Computed values

Within WC, the (10-10) facet of hexagonal NiTe (13.8 Å slab) is found to have a surface energy of 0.80 J/m².
In₃Ga₅Al₂Sb₁₀ (space group Pm, #6) was studied in PBE, where its energy of mixing from Ga4AlSb5 and In4AlSb5 in the Cm structure equals 6.367 meV/atom.
An atomically thin sheet of WReS₄ (space group C2/m, #12) (2 layers thick) was studied in LDA, where its density of states within about 0.2 eV of the Fermi level equals 0.480 states/eV per atom.
Within PBEsol, a (0001) film of SiO2 (about 7 Å thick, with Se for the outermost O) is found to have an electron affinity of 4.12 eV.
The neutral point defect P_Ga (site 1 of 3) in ordered In₀.₅Ga₀.₅P (space group P3m1, #156) (36-atom cell, chemical potentials of the pure elements) was studied in PBE+D3 (remark: doubtful: it includes the strain energy of another functional's geometry), where its formation energy equals 2.38 eV.
Within PBE+D3(BJ), an atomically thin sheet of ZrSnS₂Se₂ (space group Pm, #6) (2 layers thick) is found to have a density of states within about 0.2 eV of the Fermi level of 0.173 states/eV per atom.
Within LDA, a (001) slab of PbSe (thickness ≈ 9 Å, Ge substituted for the outermost Pb) is found to have an ionization energy of 5.37 eV.
Within r²SCAN, the point defect Ge_N in GaN (space group I-4m2, #119) (1-in-16 doping, with -2.4% equibiaxial strain parallel to (001)) is found to have a largest spin moment on one atom of 0.140 μB.